Calculated properties

Task: estimate the DFT (r2SCAN) result for B substituting for Si at the Σ5 (310)[001] symmetric tilt grain boundary in fluorite CoSi2 (substituting on the most open Si site, one solute atom per 0.89 nm²) (remark: not checked against measurements).
Answer: bulk-to-segregation-site energy difference for the solute, substitutional in bulk CoSi$_2$ as reference (negative = exothermic segregation) -1.00 eV